Calculated properties

Q: What does r2SCAN (on a learned potential's structures, which DFT didn't relax again where its forces were small, with any size correction from that potential's own relaxations) give for BiNbO4 (P2/c) (ion: O, by: vacancy, directions: 3) (remark: here with no correction for the supercell's size)?
A: The migration barrier E_m for 3D O diffusion by the vacancy mechanism is 1.71 eV.

Q: What does r2SCAN (on a learned potential's structures, which DFT didn't relax again where its forces were small, with any size correction from that potential's own relaxations) give for scheelite-type yttrium orthovanadate (ion: O, by: vacancy, directions: 3)?
A: The migration barrier E_m for 3D O diffusion by the vacancy mechanism is 1.15 eV.

Q: What does r2SCAN (on a learned potential's structures, which DFT didn't relax again where its forces were small, with any size correction from that potential's own relaxations) give for Tl3InO6 (Ia-3) (ion: O, by: vacancy, directions: 3)?
A: The migration barrier E_m for 3D O diffusion by the vacancy mechanism is 0.68 eV.

Task: estimate the r2SCAN+U (on a learned potential's structures, which DFT didn't relax again where its forces were small, with any size correction from that potential's own relaxations) result for scheelite-type lutetium orthovanadate (I4_1/a, #88) (ion: O, by: vacancy, directions: 3).
Answer: migration barrier E_m for 3D O diffusion by the vacancy mechanism 1.09 eV